Computed values

Formula; Space group; Case; Method; Remark; Energy of the A-step island minus the B-step island's [meV]; Energy of the A-step island minus the B-step island's (per atomic spacing of perimeter) [meV]
Ti; P63/mmc; triangle-shaped islands containing 15 Ti adatoms each on a (0001) terrace, unreconstructed, monolayer-high, unfaulted stacking, 6×6 supercell, one with A-type edges (square microfacets) and the other with B-type edges (triangular microfacets); r2SCAN+rVV10 on rescaled PBEsol geometries; "not checked against measurements; run without spin, though a magnetic state may lie lower; includes the corners and the periodic images"; 76.0; 4.6